| Formula | Symmetry | Case | Functional | Remark | Result |
|---|---|---|---|---|---|
| a-InGaZnO (In:Ga:Zn = 1:3:6) | - | O atom (bonded to 1 In, 1 Ga and 2 Zn; 3.48 Å from the defect) at an O vacancy holding one H (charge -1; as H on metal; the missing O was bonded to 2 In, 1 Ga and 1 Zn; nearest metals In at 2.0 Å, Zn at 2.0 Å, Ga at 2.5 Å, In at 2.6 Å and Zn at 3.1 Å) | r2SCAN | not checked against measurements; a learned potential made the glass; the structure isn't a minimum in HSE06; metals trap two of the electrons, and in HSE06 such forms are almost never as stable as charge +1; includes a lasting rearrangement of the glass; without the cell's charged background, about 0.2 eV higher per unit of positive charge; with the core hole its sign may differ | initial-state O 1s binding-energy shift (relative to its element's mean in the defect-free film) -0.06 eV; initial-state O 1s binding-energy shift (relative to the same atom without the defect) 0.10 eV |
| single Pt-for-Mo substitution 4.6 Å deep in the Mo/Si-terminated (110) slab of tetragonal MoSi2 | - | - | RPBE on rescaled rev-vdW-DF2 geometries | the same calculation in rev-vdW-DF2 missed its lab check on pure metals | substitution energy (Pt taken from solid Pt, Mo returned to solid Mo) 1.85 eV |
| sodium interstitial in amorphous TiSi2O6 | - | EF = (E_VBM + E_CBM)/2 | HSE06 on r2SCAN geometries | not checked against measurements; a learned potential made the glass | most stable charge state 1 e |
| quartz (SiO2) | P3221 | nearest-neighbor N_O–P_Si pair, charge -1, spin 1/2, about C1 symmetry, nucleus: Si with 4 O at 1.60 to 1.62 Å, 2.99 Å from the atom with the most spin | r2SCAN on HSE06 geometries | this charge is never the stable one | net spin on the atom (in its Voronoi cell) 0.001 electrons |
| monoclinic HfO2 | - | N_i center | G0W0@r2SCAN + r2SCAN relaxation energies | a lower state may be missing; the host's gap may be too narrow; not converged with the cell's size; not checked against measurements | transition level above valence band (+3/+2) 0.78 eV; transition level above valence band (+2/+1) 1.79 eV |
| polar orthorhombic (Pca21) Hf0.5Zr0.5O2 with S on 6.25% of the anion sites | - | stress-free, one quasi-random Hf16Zr16O60S4 cell | LDA | not checked against measurements | Hill bulk modulus 214 GPa; Hill shear modulus 90 GPa |
| perovskite BaTiO3 with 1 Ba for Ti and 1 O vacancy in 8 formula units | - | lowest arrangement found, stress-free, space group Cm | r2SCAN+rVV10 | not checked against measurements | mean bond length of Ba 2.818 Å; shortest bond of Ba 2.533 Å; effective coordination number of Ba 9.3; largest displacement of Ba from its ideal site 0.53 Å; mean bond length of Ti 1.879 Å; shortest bond of Ti 1.709 Å |
| wurtzite-type AlN with magnesium substituted on 8.33% and zirconium on 8.33% of the cation sites | - | film orientation (0001), +2% biaxial strain, single quasi-random Al40Mg4Zr4N48 supercell, mono-domain | LDA | not checked against measurements | piezoelectric constant e33 2.70 C/m²; piezoelectric constant e31 -0.65 C/m²; piezoelectric constant e15 -0.22 C/m²; piezoelectric constant e31,f of a clamped film -2.06 C/m² |
| CNC adsorbed on the Co (0001) facet | - | - | rev-vdW-DF2 | - | net Bader charge on the adsorbate -1.04 e; work function change on adsorption (one adsorbate per 0.85 nm²) 0.21 eV; highest harmonic wavenumber of the adsorbate 1101 cm-1 |
| bare W(110) | - | reaction [C2H3O2]* + Mo(cht)(CO)3 → [C2H3O2]Mo(cht)(CO)2* + CO (Mo(cht)(CO)3 = tricarbonyl(cycloheptatriene)molybdenum) at a full inhibitor layer of acetic acid (bound by AcOH → C2H3O2* + ½ H2; 7.4 per nm²), 1.48 nm² cell | optB88-vdW//r2SCAN+rVV10 | not checked against measurements | reaction energy (from the separated reactants to the adsorbed products) 0.75 eV; reaction energy (from the separated reactants to the separated products) 0.96 eV |
| B-Ta2O5 | C2/c | W_i center, growth conditions chosen to minimise the dopant's formation energy, W chemical potential 0 eV referenced to the element | r2SCAN with HSE06 band edges | a lower state may be missing; not checked against measurements | formation energy with Fermi level at valence band top (charge +3) -7.55 eV; formation energy with Fermi level at valence band top (charge +2) -4.46 eV; formation energy with Fermi level at valence band top (charge +1) -1.01 eV; formation energy with Fermi level at valence band top (charge 0) 2.65 eV |
| cyclo[CH2CH2CHCHCH]* → CpH* + H* on Rh(111) | - | - | r2SCAN+rVV10//rev-vdW-DF2 | the same calculation in rev-vdW-DF2 missed its lab check; the saddle is mainly another motion than the bond's breaking; the slab's lower magnetic state isn't used | activation barrier from the adsorbed reactant 0.38 eV |